Computed values

(10-13)-oriented TmV17B36 surface (No. 191)
functional: DFT (r2SCAN)
surface energy per unit area: 2.70 J/m^2

(110)-oriented beta-CsBiS2 surface
functional: DFT (r2SCAN)
surface energy per unit area: 0.21 J/m^2

K4AgBiSe (Imma), (001) surface
functional: r2SCAN+rVV10
surface energy per unit area: 0.38 J/m^2

(010)-oriented In3SbSe3 surface (No. 6)
functional: r2SCAN+rVV10
surface energy per unit area: 0.43 J/m^2

(211)-oriented Al2Hf2O7 surface (No. 227)
functional: DFT-PBEsol
remark: perhaps lowered by a distortion
surface energy per unit area: 1.06 J/m^2

Ta4Rh3 (P6/mmm), (10-11) surface
functional: DFT (r2SCAN)
surface energy per unit area: 2.59 J/m^2

(001)-oriented ordered Cs0.5K0.5SrMg4Al3SiN8 surface (No. 10)
functional: DFT (r2SCAN)
remark: may be polar
surface energy per unit area: 1.45 J/m^2

(100)-oriented Zn3SbTe2 surface (No. 44)
functional: r2SCAN+rVV10
surface energy per unit area: 0.45 J/m^2

(331)-oriented gadolinium hydride oxide surface (No. 216)
functional: DFT (r2SCAN)
surface energy per unit area: 0.99 J/m^2

Ca2CrO4 (Pbam), (111) surface
functional: DFT (r2SCAN)
surface energy per unit area: 0.63 J/m^2

(100)-oriented Ca3Mg8Rh4 surface (No. 225)
functional: DFT (r2SCAN)
surface energy per unit area: 0.99 J/m^2

α-Na2S2 (P-62m), (10-10) surface
functional: r2SCAN+rVV10
surface energy per unit area: 0.58 J/m^2

(111)-oriented elpasolite Cs2KAlF6 surface
functional: DFT (r2SCAN)
remark: may be polar
surface energy per unit area: 0.79 J/m^2

K2LiGdH6 (Fm-3m), (111) surface
functional: DFT (r2SCAN)
remark: perhaps lowered by a distortion
surface energy per unit area: 0.29 J/m^2

(131)-oriented Li3BiZn2O6 surface (No. 12)
functional: r2SCAN+rVV10
surface energy per unit area: 0.97 J/m^2

(11-20)-oriented Ni2Al2Si surface (No. 164), without spin polarization
functional: DFT (r2SCAN)
surface energy per unit area: 1.58 J/m^2